Computed values

According to ωB97X-D3(BJ), gaseous AlMe(NHtBu)⁻ (singlet, anion of: (tert-butylamido)(methyl)aluminium) has a Hirshfeld partial charge on aluminum of -0.17 e, a net Hirshfeld charge on the Me ligand of -0.40 e and a Hirshfeld charge on the tert-butylamido ligand of -0.43 e.
According to ωB97X-D3(BJ), gaseous AlClBr⁻ (singlet, anion of: bromochloroaluminium) has a Hirshfeld partial charge on aluminum of -0.14 e, a Hirshfeld partial charge on chlorine of -0.42 e and a Hirshfeld partial charge on bromine of -0.45 e.